First-principles data

formula	symmetry	theory	result
orthorhombic Tc2BH	Cmcm	r2SCAN meta-GGA	theoretical density 9.57 g/cc; atomisation energy per atom 5.40 eV/atom; total DOS at the Fermi energy 0.534 per eV per atom
orthorhombic potassium aluminum fluoride (KAlF4)	Ima2	r2SCAN meta-GGA	theoretical density 2.87 g/cc; formation energy ΔE_cp relative to the most competing phases 18 meV per atom; atomisation energy per atom 4.96 eV/atom
orthorhombic potassium silver niobium oxide (K2AgNbO4)	Amm2	r2SCAN meta-GGA	theoretical density 4.41 g/cc; formation energy ΔE_cp relative to the most competing phases 27 meV per atom; atomisation energy per atom 4.86 eV/atom
Sc2RuAg2	I4/mmm	DFT (PBEsol)	theoretical density 7.85 g/cc; total DOS at the Fermi energy 0.50 per eV per atom